Calculated properties

Cr$_{2}$As (P4/nmm) was studied in DFT (r2SCAN), where its plasma frequency equals 2.93 eV, its rms Fermi velocity equals 3.23 ×10⁵ m/s, its resistivity times mean free path equals 19.2 ×10⁻¹⁶ Ω m², its lowest plasma frequency equals 2.76 eV, its highest plasma frequency equals 3.01 eV and its resistivity times mean free path along best axis equals 18.9 ×10⁻¹⁶ Ω m².